Ru2ZnSi (P4/mmm) | PET-OMAD-S (machine-learned potential) (remark: without LO-TO splitting) | ω_max(Γ): 327 cm⁻¹
Pt3Au2Cu (C2/m) | PET-MAD-S 1.6 (machine-learned potential) (remark: without LO-TO splitting) | ω_max(Γ): 197 cm⁻¹
Cu5Zn2 (C2/m) | PET-OMat-S (machine-learned potential) (remark: without LO-TO splitting) | ω_max(Γ): 218 cm⁻¹
PbSnSTe (R3m) | PET-OMat-S (machine-learned potential) (remark: without LO-TO splitting) | ω_max(Γ): 161 cm⁻¹
half-Heusler MnNiAs | SevenNet-0 (machine-learned potential) (remark: without LO-TO splitting) | ω_max(Γ): 230 cm⁻¹
ZrTiInN (P-6m2) | DFT (PBE) (remark: without LO-TO splitting) | ω_max(Γ): 515 cm⁻¹
Na2ZnGeO4 (C2221) | SevenNet-0 (machine-learned potential) (remark: without LO-TO splitting) | ω_max(Γ): 736 cm⁻¹
BiSb3Se2Te4 (Cm) | PET-MAD-S 1.6+D3(BJ) (machine-learned potential) (remark: without LO-TO splitting) | ω_max(Γ): 179 cm⁻¹
RuCoAl2 (P4/mmm) | DFT (PBEsol) (remark: without LO-TO splitting) | ω_max(Γ): 387 cm⁻¹
PbCdSeTe (R3m) | PET-OMat-S (machine-learned potential) (remark: without LO-TO splitting) | ω_max(Γ): 126 cm⁻¹
YSc2N3 (I4/mmm) | PET-OMAD-S (machine-learned potential) (remark: without LO-TO splitting) | ω_max(Γ): 602 cm⁻¹
CuAlNCl (P3m1) | DFT (PBE) (remark: without LO-TO splitting) | ω_max(Γ): 679 cm⁻¹